Calculated properties

crystal, symmetry, case, theory, remark, result
Pd2Si, P-62m, "substitutional Nb impurity at the Pd site, most favorable crystallographically distinct site, rich conditions limited only by the pure elements or spontaneous vacancies, no other intermetallics or compounds included", PBEsol on r²SCAN geometries, not checked against measurements, "solution energy (Pd-rich, Nb from bulk Nb) 0.98 eV; solution energy (Si-rich, Nb from bulk Nb) -0.17 eV"
Hf, P6_3/mmc, "bound vacancy–chlorine pair, relative to the vacancy-free host, Cl adjacent to 5 Hf, HCl as Cl source and H2 as by-product", RPBE on rescaled r²SCAN geometries, not checked against measurements, solution energy (without zero-point energy) 1.95 eV; solution energy (with zero-point energy from r2SCAN) 1.96 eV
SnO2 with an amorphous structure, -, "one H2 molecule, min.-energy site, 1 cell, d(center–nearest atom) = 2.32 Å in pristine glass, min. contact d(H···O) = 2.01 Å", r²SCAN+rVV10, "not checked against measurements; a learned potential made the glass; for the intact gas, which may also react with the glass", "solution energy (from the free gas, negative if bound) 0.24 eV; zero-point correction to the solution energy 0.17 eV"
Ru2Al3, I4/mmm, "interstitial Br, most stable site, Br next to 2 Al and 4 Ru, host Al displaced off the lattice sites, Br taken from Br2 gas", RPBE on rescaled r²SCAN geometries, "not checked against measurements; the small cell strains the interstitial, raising its energy", solution energy (without zero-point energy) 6.19 eV; solution energy (with zero-point energy from r2SCAN) 6.23 eV
interstitial Sr in amorphous SiBCN containing 8% H, -, "in the 0 charge state, mean over the most stable site of each cell", DD-PBE0 on r²SCAN geometries, not checked against measurements; the glass is a bond-switching model; the guest binds to a flaw of the glass in some cells; the glass settled further in some cells, solution energy (against a free Sr atom) -4.48 eV
V2N, P-31m, interstitial Cd, r²SCAN, not checked against measurements, solution energy (against bulk Cd) 7.55 eV
AlTi, P4/mmm, "Br bound to the Ti vacancy, Br coordinated by 4 Ti and 8 Al, vacancy formation energy included, Br from HBr releasing H2, removed Ti referenced to elemental Ti", r²SCAN, "not checked against measurements; run without spin, though r2SCAN would give the crystal moments", solution energy (without zero-point energy) 2.86 eV; solution energy (with zero-point energy) 2.85 eV
Ta2C, P-3m1, Ge interstitial defect, RPBE on r²SCAN geometries, not checked against measurements; it pushes an atom of C off its site, solution energy (against bulk Ge) 4.80 eV
IrO2, P4_2/mnm, substitutional Sb impurity at the O site, RPBE on r²SCAN geometries, not checked against measurements, solution energy (against bulk Sb and O2) 6.58 eV
"single Y interstitial in amorphous SiOₓ, x = 1.5", -, "charge q = +1, E_F − E_VBM = E_g/2, mean of the per-cell minimum-energy sites", DD-PBE0 on r²SCAN geometries, not checked against measurements; the glass is a bond-switching model; the glass settled further in some cells, solution energy (against a free Y atom) -3.90 eV
TiRu, Pm-3m, "substitutional In impurity at the Ti site, element-rich limits at μ_i = μ_i(pure element) or where a vacancy formation energy reaches zero, other compounds neglected", optB86b-vdW on r²SCAN geometries, not checked against measurements, "solution energy (Ru-rich, In from bulk In) -0.21 eV; solution energy (Ti-rich, In from bulk In) 1.32 eV"
amorphous TaC with one added K atom, -, "seeded in the largest open-volume sites and relaxed, site-averaged", PBEsol on r²SCAN geometries, "not checked against measurements; a learned potential made the glass; an estimate, as the glass settled further at some sites; the glass settled further at some sites", solution energy (against bulk K) 2.05 eV
amorphous TiB2 with one added Na atom, -, "seeded in the largest open-volume sites and relaxed, site-averaged", PBEsol on r²SCAN geometries, "not checked against measurements; a learned potential made the glass; an estimate, as the glass settled further at some sites; the glass settled further at some sites", solution energy (against bulk Na) 1.25 eV
RhSi, Pnma, "Fe on Si's site, rich limits set by the pure elements or spontaneous vacancies, ignoring other compounds", r²SCAN, not checked against measurements, "solution energy (Rh-rich, Fe from bulk Fe) 0.87 eV; solution energy (Si-rich, Fe from bulk Fe) 2.57 eV"
RuSi, Pm-3m, "substitutional Y impurity at the Ru site, element-rich limits at μ_i = μ_i(pure element) or where a vacancy formation energy reaches zero, other compounds neglected", optB86b-vdW on r²SCAN geometries, not checked against measurements; may not be converged with the cell's size, "solution energy (Ru-rich, Y from bulk Y) 2.63 eV; solution energy (Si-rich, Y from bulk Y) 2.03 eV"
Nb4N3, I4/mmm, "substitutional Ir impurity at the N site, energetically preferred site among the inequivalent ones", RPBE on r²SCAN geometries, not checked against measurements, solution energy (against bulk Ir and N2) 6.17 eV